At the RPBE//rev-vdW-DF2 level, the reaction MoCp(CO)2(NO)* → MoCp(CO)2* + NO* on Mo(110) precovered with 1.1 (Cp) per nm² (1.75 nm² cell) (remark: only an estimate, as no saddle converged) shows a TS energy vs. gas-phase reactant of -2.97 eV.
According to DD-PBE0 on HSE06 geometries, Fe on Si's site in 4H-SiC (space group P63mc) (4H polytype, charge 0, spin 2, on the hexagonal site of Si, about Cs symmetry, nucleus: Fe with 4 C at 1.98 Å, part of the defect and with the most spin) (remark: transition-metal guests' couplings missed their lab check; the orbital term is left out, and may be large) has an A<sub>iso</sub>(⁵⁷Fe) of -9.17 MHz and a ⁵⁷Fe dipolar hyperfine parameter A<sub>dip</sub> (A∥ = A<sub>iso</sub> + 2A_dip) of -2.13 MHz.
According to harmonic transition-state theory on r²SCAN+rVV10//rev-vdW-DF2, the elementary step Si<sub>2</sub>H<sub>6</sub>_ad → 2 SiH<sub>3</sub>_ad on Ru(0001) with a Si precoverage of 11.8 × 10¹⁴ atoms/cm² (1.02 nm² cell) (remark: the same calculation in rev-vdW-DF2 missed its lab check on clean surfaces' barriers; the surface itself rearranges; the layer rearranges into a lower form than its reference; the layer has a lower arrangement that the search missed; a lower path, on which other bonds change too, may exist) has a common logarithm of the rate constant of the back reaction in s⁻¹ per site, at 300 °C and unit coverages of -10.8.
At the r²SCAN ΔSCF on r²SCAN+rVV10 geometries level, a C atom (bonded to 2 C and N, and to Ir of the surface) of intact adsorbed aniline on (111) surface of iridium with 25% of its fcc hollows occupied by oxygen in a 2×2 superstructure (coverage 0.98 per nm²) (remark: its lab check passed, but had no case like this; a bond of the surface opens) shows a C 1s core-electron binding energy (CEBE) from E<sub>F</sub> on a scale anchored to one measured line of 285.74 eV.
At the r²SCAN on r²SCAN+rVV10 geometries level, an N atom (bonded to 2 H and C, and to Al of the surface) of intact adsorbed aniline on uncovered (111) face of aluminum (coverage 0.91 per nm²) shows a Q<sub>Bader</sub> of N (ground state) of -1.41 e, a N Bader charge (core-hole state, incl. hole charge) of -1.41 e and a ΔN<sub>Bader</sub> of the adsorbate (core-hole state minus ground state, overestimates charge transfer) of 0.46.
According to r²SCAN+rVV10, wurtzite GaN with Ca on 16.7% of the cation sites and Ti on 16.7% of the cation sites (stress-free, one quasi-random Ga32Ca8Ti8N48 cell) has a V per cation of 24.72 Å³, a lattice constant ratio (c/a) of 1.589 and an average internal parameter u of 0.3836.
According to TASK on r²SCAN geometries, tellurium-doped InP (F-43m) with a dopant concentration of 3.1×10²⁰ atoms/cm³ (1.56% of the phosphorus replaced) (periodic array of neutral dopants, at the undoped r2SCAN+rVV10 lattice, no spin-orbit coupling) (remark: not checked against measurements) has a theoretical band gap of the pristine host of 1.814 eV.
At the r²SCAN + transition-state theory level, oxygen vacancy in 4:2:3 amorphous In-Ga-Zn oxide (In:Ga:Zn cation ratio) (168-atom sample no. 6) (remark: a learned potential made the glass; not checked against measurements; corrected for the glass's own relaxation) shows a diffusion activation energy of the defect (charge state +2, 100–400 °C) of 1.34 eV and an Arrhenius pre-exponential of the diffusivity as log10(D<sub>0</sub> in cm²/s), q = +2, T = 100–400 °C of -1.8.